{"formula": "In3AlAs2Sb2", "sg": "P3m1", "xc": "MACE-MPA-0+D3(BJ) (machine-learned potential)", "lowest zone-center optical phonon frequency (negative if imaginary) [1/cm]": 26.01}
{"formula": "MnSeTe", "sg": "P3m1", "xc": "rVV10", "lowest zone-center optical phonon frequency (negative if imaginary) [1/cm]": 105.9}
{"formula": "Li3GdAs2", "sg": "P-3m1", "xc": "r2SCAN meta-GGA", "lowest zone-center optical phonon frequency (negative if imaginary) [1/cm]": 108.9}
{"formula": "Ge5Si2C", "sg": "Cmm2", "case": "at a pressure of 12 GPa", "xc": "DFT (PBEsol)", "lowest zone-center optical phonon frequency (negative if imaginary) [1/cm]": 60.76}
{"formula": "Ca2Cu2PAs", "sg": "P-6m2", "case": "uniaxial strain ε = +1.6% along [1-100]", "xc": "r2SCAN meta-GGA", "lowest zone-center optical phonon frequency (negative if imaginary) [1/cm]": 89.38}
{"formula": "CdPbF6", "sg": "R-3", "xc": "r2SCAN meta-GGA", "lowest zone-center optical phonon frequency (negative if imaginary) [1/cm]": 91.68}
{"formula": "NaYIn2Cl6", "sg": "R3", "xc": "r2SCAN meta-GGA", "lowest zone-center optical phonon frequency (negative if imaginary) [1/cm]": 27.96, "average high-frequency dielectric constant": 3.345, "direction-averaged n(0)": 1.829, "birefringence Δn (n_e − n_o)": -0.015}
{"formula": "HfS2", "sg": "Pbca", "xc": "DFT (PBEsol)", "lowest zone-center optical phonon frequency (negative if imaginary) [1/cm]": 53.55}
{"formula": "VTiSiC3", "sg": "P3m1", "xc": "DFT (PBEsol)", "lowest zone-center optical phonon frequency (negative if imaginary) [1/cm]": 96.90}
{"formula": "NiSn2", "sg": "Fm-3m", "xc": "SevenNet-0 (machine-learned potential)", "lowest zone-center optical phonon frequency (negative if imaginary) [1/cm]": 112.6}
{"formula": "Bi2O2S", "sg": "Pnnm", "case": "uniaxial strain ε = +1% along [001]", "xc": "r2SCAN meta-GGA", "lowest zone-center optical phonon frequency (negative if imaginary) [1/cm]": 14.46}
{"formula": "LiNaGeF6", "sg": "P312", "xc": "DFT (PBEsol)", "lowest zone-center optical phonon frequency (negative if imaginary) [1/cm]": 117.0, "average high-frequency dielectric constant": 1.975, "direction-averaged n(0)": 1.405, "birefringence Δn (n_e − n_o)": -0.027}
{"formula": "LaCo2Al", "sg": "R-3m", "xc": "r2SCAN meta-GGA", "lowest zone-center optical phonon frequency (negative if imaginary) [1/cm]": 62.66}
{"formula": "purple plague (AuAl2)", "sg": "Fm-3m", "case": "-1.2% biaxial strain in the (001) plane", "xc": "HSE06 hybrid DFT", "lowest zone-center optical phonon frequency (negative if imaginary) [1/cm]": 229.5}
{"formula": "ZnO", "sg": "P42/mnm", "xc": "DFT (PBEsol)", "lowest zone-center optical phonon frequency (negative if imaginary) [1/cm]": 48.06}
{"formula": "CoCu2SiSe4", "sg": "I-42m", "xc": "DFT (PBEsol)", "remark": "not the ground state", "lowest zone-center optical phonon frequency (negative if imaginary) [1/cm]": 67.33}
{"formula": "Ba3MgTa2O9", "sg": "P-3m1", "xc": "DFT (PBEsol)", "lowest zone-center optical phonon frequency (negative if imaginary) [1/cm]": 95.26, "lattice thermal conductivity at 300 K, averaged over x, y and z [W/(m·K)]": 5.061, "κ_ph(300 K) perpendicular to the c axis [W/(m·K)]": 5.333, "lattice thermal conductivity κ_L along c at 300 K [W/(m·K)]": 4.518, "mean κ_lat of the monoisotopic crystal at T = 300 K [W/(m·K)]": 5.085}
{"formula": "Na2HfSeO6", "sg": "R-3", "xc": "r2SCAN meta-GGA", "lowest zone-center optical phonon frequency (negative if imaginary) [1/cm]": 78.87}
{"formula": "CdAl4P4Te", "sg": "R3m", "xc": "DFT (PBEsol)", "lowest zone-center optical phonon frequency (negative if imaginary) [1/cm]": 27.93}
{"formula": "NaN3", "sg": "I4/mcm", "xc": "r2SCAN+D3(BJ)", "lowest zone-center optical phonon frequency (negative if imaginary) [1/cm]": 135.8, "average high-frequency dielectric constant": 2.739, "direction-averaged n(0)": 1.655, "birefringence Δn (n_e − n_o)": -0.300, "observed": "NaN3 (R-3m): electronic permittivity 2.2, refractive index 1.52 (along c), size of the birefringence 0.36 (at 589 nm)"}
{"formula": "Ba2AgP", "sg": "R3m", "xc": "r2SCAN meta-GGA", "lowest zone-center optical phonon frequency (negative if imaginary) [1/cm]": 54.15, "lattice thermal conductivity at 300 K, averaged over x, y and z [W/(m·K)]": 0.821, "κ_ph(300 K) perpendicular to the c axis [W/(m·K)]": 0.896, "lattice thermal conductivity κ_L along c at 300 K [W/(m·K)]": 0.670, "mean κ_lat of the monoisotopic crystal at T = 300 K [W/(m·K)]": 0.822}
{"formula": "zincblende MgSe", "case": "+3% biaxial strain in (001), no Poisson relaxation", "xc": "DFT (PBEsol)", "lowest zone-center optical phonon frequency (negative if imaginary) [1/cm]": 243.1, "average high-frequency dielectric constant": 4.780, "direction-averaged n(0)": 2.186, "birefringence Δn (n_e − n_o)": -0.005, "observed": "unstrained MgSe (phase not stated): refractive index 2.42 (at 589 nm); unstrained MgSe (rock salt, Fm-3m): electronic permittivity 5.9"}
{"formula": "R-Nb2O5", "sg": "C2/m", "case": "-3% uniaxial strain along [001]", "xc": "DFT (PBEsol)", "remark": "doubtful", "lowest zone-center optical phonon frequency (negative if imaginary) [1/cm]": -75.89}
{"formula": "V3MoSi2Ge2", "sg": "Pmm2", "xc": "DFT (PBEsol)", "lowest zone-center optical phonon frequency (negative if imaginary) [1/cm]": 106.5, "total EPC strength λ": 0.417, "mean free path of electrons at 300 K [nm]": 4.880}
{"formula": "ZrZn5", "sg": "Cmmm", "xc": "HSE06 hybrid DFT", "lowest zone-center optical phonon frequency (negative if imaginary) [1/cm]": 88.51}
{"formula": "LiFeHf2O6", "sg": "R3", "xc": "r2SCAN meta-GGA", "lowest zone-center optical phonon frequency (negative if imaginary) [1/cm]": 122.6}
{"formula": "YZnPO", "sg": "R-3m", "xc": "DFT (PBEsol)", "lowest zone-center optical phonon frequency (negative if imaginary) [1/cm]": 84.40, "lattice thermal conductivity at 300 K, averaged over x, y and z [W/(m·K)]": 8.398, "κ_ph(300 K) perpendicular to the c axis [W/(m·K)]": 9.484, "lattice thermal conductivity κ_L along c at 300 K [W/(m·K)]": 6.225, "mean κ_lat of the monoisotopic crystal at T = 300 K [W/(m·K)]": 8.616}
{"formula": "Zr2NbIr2", "sg": "Immm", "xc": "PET-OMat-S (machine-learned potential)", "lowest zone-center optical phonon frequency (negative if imaginary) [1/cm]": 73.06}
{"formula": "In5Ga2P7", "sg": "I-4m2", "case": "on the lattice of In5Ga2As7", "xc": "r2SCAN meta-GGA", "lowest zone-center optical phonon frequency (negative if imaginary) [1/cm]": 44.63}
{"formula": "LaIn2Al", "sg": "P4/mmm", "xc": "vdW-DF2", "lowest zone-center optical phonon frequency (negative if imaginary) [1/cm]": 46.83}
{"formula": "ZrTaRu", "sg": "I4mm", "xc": "DFT (PBEsol)", "lowest zone-center optical phonon frequency (negative if imaginary) [1/cm]": 148.8, "basal-plane resistivity due to electron-phonon scattering at 300 K [μΩ-cm]": 7.040, "300 K lattice-scattering resistivity along c [μΩ-cm]": 15.13, "total EPC strength λ": 0.180, "mean free path of electrons at 300 K [nm]": 17.75}
{"formula": "CdPb4S2Se3", "sg": "Imm2", "case": "keeping the CdHg4S2Se3 lattice", "xc": "r2SCAN meta-GGA", "lowest zone-center optical phonon frequency (negative if imaginary) [1/cm]": -109.3}